Simulation summary

## BaCdCuAs2 in No. 119
r²SCAN results
density: 6.511 g/cm³
mean distance to the nearest neighbour: 2.802 Å
lattice constant a: 4.263 Å
lattice constant c: 13.00 Å
mean distance from the Cd site to its 4 nearest neighbours: 2.639 Å

## Ba3Ga2O6 in No. 139
r²SCAN results
density: 6.328 g/cm³
mean distance to the nearest neighbour: 2.160 Å
lattice constant a: 3.961 Å
lattice constant c: 21.65 Å
mean distance from the Ga site to its 5 nearest neighbours: 1.989 Å

## Ga4SiGe3O14 in No. 166
r²SCAN results
density: 6.039 g/cm³
mean distance to the nearest neighbour: 1.869 Å
lattice constant a: 6.726 Å
lattice constant c: 15.77 Å
mean distance from the Ga site to its first shell of neighbours: 2.201 Å

## Rb2Au2SeS3 in No. 38
r²SCAN results
density: 5.562 g/cm³
mean distance to the nearest neighbour: 2.653 Å
lattice constant a: 3.586 Å
lattice constant b: 11.20 Å
lattice constant c: 11.00 Å
mean distance from S to its 2 nearest neighbours: 2.378 Å